Computed values

tetragonal Ba<sub>2</sub>NbO<sub>6</sub>Sn (P4/mmm) was studied in DFT (PBEsol) (remark: without LO-TO splitting), where its highest optical phonon frequency at Γ equals 588 cm⁻¹.
Within r2SCAN meta-GGA, Sc2S3 (R-3) (at 1.5 GPa) (remark: without LO-TO splitting) is found to have a highest optical phonon frequency at Γ of 362 cm⁻¹.